Calculated properties

MACE-MPA-0 (machine-learned potential) predicts that Zn4CdMgO6 (P3m1) (+1% uniaxial strain along [1-100]) has an energy relative to the unstrained cell of 0.404 meV/atom and a uniaxial stress, positive in tension of 0.994 GPa.
PBE predicts that HgCdS2 (Pmm2) (-3% biaxial strain in the (100) plane) has an energy relative to the unstrained cell of 12.54 meV/atom and a mean in-plane stress, positive in tension of -2.410 GPa.
PBEsol predicts that InAl3N4 (I4/mmm) (+2.4% uniaxial strain along [001], other dimensions held) has an energy relative to the unstrained cell of 6.332 meV/atom and a uniaxial stress, positive in tension of 8.705 GPa.
Tersoff (force field) gives hexagonal-diamond germanium (-2.25% uniaxial strain along [11-20]) an energy relative to the unstrained cell of 5.200 meV/atom and a uniaxial stress, positive in tension of -3.228 GPa.
CHGNet 0.3.0 (machine-learned potential) predicts that MnCoSn2O6 (R3) (+3% biaxial strain in the (0001) plane, other dimensions held) (remark: not the ground state) has an energy relative to the unstrained cell of 17.76 meV/atom and a mean in-plane stress, positive in tension of 8.449 GPa.
Stillinger-Weber (force field) gives HgCdSSe (P3m1) (-1% biaxial strain in the (0001) plane) an energy relative to the unstrained cell of 1.922 meV/atom and a mean in-plane stress, positive in tension of -1.184 GPa.
PBEsol predicts that Bi4Pt4Y3La (Cm) (+2.4% biaxial strain in the (001) plane) has an energy relative to the unstrained cell of 13.62 meV/atom and a mean in-plane stress, positive in tension of 3.517 GPa.
r2SCAN predicts that an atomically thin sheet of Sn2SeTe (+1% biaxial strain in its plane) has an energy relative to the unstrained cell of 2.070 meV/atom and a mean in-plane stress, positive in tension of 0.679 N/m.
PBE gives Pb2ZrTiO6 (PZT 50/50) (Pmm2) (+2.4% biaxial strain in the (010) plane) an energy relative to the unstrained cell of 6.217 meV/atom and a mean in-plane stress, positive in tension of 2.867 GPa.
r²SCAN+D3(BJ) gives Mo2W2S5Se3 (P3m1) (+3.6% biaxial strain in the (0001) plane, other dimensions held) an energy relative to the unstrained cell of 39.42 meV/atom and a mean in-plane stress, positive in tension of 8.625 GPa.
PET-OMat-S (machine-learned potential) predicts that Al6Co2RhRu3 (Cmmm) (-0.8% biaxial strain in the (001) plane) has an energy relative to the unstrained cell of 1.778 meV/atom and a mean in-plane stress, positive in tension of -2.776 GPa.
PET-OMAD-S (machine-learned potential) predicts that L12 Pb3La (-2% biaxial strain in the (001) plane) has an energy relative to the unstrained cell of 1.353 meV/atom and a mean in-plane stress, positive in tension of -0.398 GPa.
EAM (force field) predicts that NiCoFe2 (P4mm) (+1.5% uniaxial strain along [100]) has an energy relative to the unstrained cell of 0.858 meV/atom and a uniaxial stress, positive in tension of 1.484 GPa.
PBE predicts that SiGe (Pm) (-1.6% uniaxial strain along [010]) has an energy relative to the unstrained cell of 2.775 meV/atom and a uniaxial stress, positive in tension of -2.468 GPa.
MACE-MPA-0 (machine-learned potential) predicts that Sc5Y2N7 (Immm) (+4.5% shear strain between [010] and [001]) has an energy relative to the unstrained cell of 11.76 meV/atom and a shear stress of 6.724 GPa.
PBEsol gives valentinite (diantimony trioxide) (+4.5% biaxial strain in the (001) plane) (remark: doubtful) an energy relative to the unstrained cell of 13.12 meV/atom.
PBEsol predicts that an atomically thin sheet of SnHfS2Se2 (+1.5% uniaxial strain in its plane, at right angles to a shortest lattice vector) has an energy relative to the unstrained cell of 1.568 meV/atom and a uniaxial stress, positive in tension of 0.819 N/m.
PBEsol gives Ru2GeSi (P21) (+0.8% uniaxial strain along [001]) an energy relative to the unstrained cell of 0.434 meV/atom and a uniaxial stress, positive in tension of 1.331 GPa.
MACE-MPA-0 (machine-learned potential) gives ScGa2AlO6 (R3) (+1% uniaxial strain along [11-20], other dimensions held) an energy relative to the unstrained cell of 1.085 meV/atom and a uniaxial stress, positive in tension of 3.395 GPa.
PBEsol gives CoNa2GeO4 (Pmn21) (+2% biaxial strain in the (100) plane, other dimensions held) (remark: doubtful) an energy relative to the unstrained cell of 5.063 meV/atom.
MACE-MPA-0 (machine-learned potential) predicts that Ti2CSi (Pmm2) (+0.8% biaxial strain in the (001) plane) has an energy relative to the unstrained cell of 1.112 meV/atom and a mean in-plane stress, positive in tension of 1.636 GPa.
PBE gives Cd3STe2 (Cm) (+2.4% biaxial strain in the (001) plane, other dimensions held) an energy relative to the unstrained cell of 9.401 meV/atom and a mean in-plane stress, positive in tension of 1.969 GPa.
PET-OMAD-S (machine-learned potential) gives Hg2Cd4SSe5 (P3m1) (-0.8% biaxial strain in the (11-20) plane) an energy relative to the unstrained cell of 0.720 meV/atom and a mean in-plane stress, positive in tension of -0.515 GPa.
MACE-MPA-0 (machine-learned potential) gives W3Mo (R-3m) (+2% biaxial strain in the (0001) plane, other dimensions held) an energy relative to the unstrained cell of 28.23 meV/atom and a mean in-plane stress, positive in tension of 13.21 GPa.
MACE-MPA-0 (machine-learned potential) predicts that beta-tungsten diphosphide (+1.12% shear strain between [100] and [010]) has an energy relative to the unstrained cell of 0.632 meV/atom and a shear stress of 1.235 GPa.
SevenNet-l3i5 (machine-learned potential) gives AgCuK4P2 (C2/m) (+0.5% biaxial strain in the (100) plane) an energy relative to the unstrained cell of 0.144 meV/atom and a mean in-plane stress, positive in tension of 0.163 GPa.
MACE-MPA-0 (machine-learned potential) predicts that W2GeSi3 (Amm2) (+1% uniaxial strain along [100]) has an energy relative to the unstrained cell of 2.206 meV/atom and a uniaxial stress, positive in tension of 5.061 GPa.
MACE-MPA-0 (machine-learned potential) predicts that InGaN2 (Pmn21) (+1% uniaxial strain along [010]) has an energy relative to the unstrained cell of 0.820 meV/atom and a uniaxial stress, positive in tension of 1.932 GPa.
PBE+U gives CdMnO2 (C2/m) (+1.6% uniaxial strain along [100], other dimensions held) (remark: doubtful) an energy relative to the unstrained cell of 2.085 meV/atom and a uniaxial stress, positive in tension of 3.322 GPa.
SevenNet-l3i5 (machine-learned potential) predicts that Ta2O5 (tantalum(V) oxide) (Pmm2) (+1.6% biaxial strain in the (001) plane) (remark: doubtful) has an energy relative to the unstrained cell of 9.041 meV/atom and a mean in-plane stress, positive in tension of 6.883 GPa.
rev-vdW-DF2 gives PbC2O4 (lead oxalate) (P-1) (+1% biaxial strain in the (001) plane) an energy relative to the unstrained cell of 0.269 meV/atom and a mean in-plane stress, positive in tension of 0.508 GPa.
MACE-MPA-0 (machine-learned potential) gives Pb4SnTe5 (C2/m) (+1% biaxial strain in the (100) plane) an energy relative to the unstrained cell of 1.291 meV/atom and a mean in-plane stress, positive in tension of 0.589 GPa.